DFT results

Crystal, Space group, Case, Theory, Total spin-up minus spin-down population of the Nb atoms [electrons], Total spin-up minus spin-down population of the O atoms [electrons], Total spin-up minus spin-down population of the Zr atoms [electrons]
monoclinic ZrO2, P21/c, "Nb on Zr's site next to a vacancy of O, charge -2, spin 1/2, on the O site with 4 Zr at a mean 2.21 Å, about C1 symmetry", DD-PBE0 on HSE06 geometries, 0.85, 0.19, -0.04